DFT results

Compound  Symmetry  Theory  Volume [Å³ per atom]
AgAlGeSe3S  P1  DFT-PBEsol  23.6